Calculated properties

| crystal | system | functional | remark | result |
|---|---|---|---|---|
| hydroxylated m-HfO₂(-111) slab with 2.3 singly coordinated and 2.3 bridge-bonded OH groups per nm² of surface | surface Hf atom (bonded to 6 O, and to O of the adsorbate; 1.5 Å below the adsorbate-free surface's top heavy atom) beside the adsorbed product of the step O-MoCl4* + H2O → O-MoCl3(OH)* + HCl (earlier: MoCl5 binds at O-H and loses Cl as HCl), surface concentration Γ = 0.76 nm⁻² | r²SCAN ΔSCF on r²SCAN+rVV10 geometries | its lab check passed, but had no case like this; its calibration, in a metal, may not carry over; the product may have lower forms; less sure for a transition metal in a compound | Hf 4f7/2 binding energy (referenced to the vacuum level of the adsorbate-free surface, calibrated to one measured line) 21.63 eV |
| an extra Ge atom in amorphous Zr2Al2O7 | Fermi level at mid-gap | DD-PBE0 on r²SCAN geometries | not checked against measurements; a learned potential made the glass | preferred charge state 4 e |
| reaction Ru(EtCp)2* → Ru(cyclo[C(CH2CH3)CCHCHCH])(EtCp)* + H* on Ru(10-15) precovered with 5.9 NH per nm² | slab cell with a surface area of 1.69 nm² | rev-vdW-DF2 | this method missed its lab check on clean surfaces' barriers; the layer rearranges into a higher form than its reference, and a lower one may exist; an adsorbate's ring lies on the surface, and has nearly left its metal; an adsorbed state may be short-lived; the search may have missed a lower arrangement of the layer; the barrier may be too low, as DFT didn't follow the whole path | barrier height from the adsorbed reactant to the transition state 0.30 eV |
| α-cristobalite SiO2(101) with 4.9 single silanols per nm² | band of the torsion of OH bonded to Si (mixed with the Hf-C stretch of CH3 bonded to Hf; one mode per cell) at the reacting site after the step O-H* + Hf(MeCp)2Me(OMe) → O-Hf(MeCp)2Me* + MeOH, 1.6 nm² cell | rev-vdW-DF2 | such values missed their lab check in r2SCAN+rVV10; the product may have lower forms | harmonic vibrational wavenumber ν̃ 474 cm-1 |
| transition state for the protolysis reaction RhF₆ + CH₃C(O)OH → Rh(CH₃C(O)O)F₅ + HF in the gas phase | quartet path | ωB97X-D3(BJ) | - | abs(ν_imag) 130 cm-1; net Hirshfeld charge on the first reactant moiety -0.33 e; spin density summed over the first reactant's atoms 2.00 |
| Mo atom inserted into amorphous GeS₂ | charge state q = +3, electron chemical potential at midgap, average over the cells' most stable sites | PBEsol on r²SCAN geometries | not checked against measurements; a learned potential made the glass; the guest binds to a flaw of the glass in some cells | E_sol vs. bulk Mo 2.22 eV; solution energy relative to a free Mo atom -4.89 eV |
| SiCl₃OH(a) → SiCl₂OH(a) + Cl(a) on Si-terminated Mo₃Si(110) predosed to a coverage of 11.8 O atoms/nm² | slab cell with a surface area of 1.35 nm² | r²SCAN+rVV10//rev-vdW-DF2 | not checked against measurements; the surface itself rearranges; it may split as it lands; the layer rearranges into a lower form than its reference; the layer has a lower arrangement that the search missed | reaction energy at infinite separation of the adsorbed species -0.01 eV |
| amorphous In₂O₃ (a-In₂O₃) | O atom (bonded to 4 In; 3.10 Å from the defect) at interstitial H (charge +1; as a hydroxyl; nearest metals In at 2.4 Å, In at 2.7 Å, In at 2.7 Å, In at 2.8 Å and In at 2.8 Å) | r2SCAN | not checked against measurements; a learned potential made the glass; without the cell's charged background, about 0.2 eV higher per unit of positive charge; with the core hole its sign may differ | O 1s binding energy shift in the initial-state approximation, relative to the O mean in the pristine film 0.16 eV; change in the atom's initial-state O 1s binding energy on introducing the defect 0.17 eV |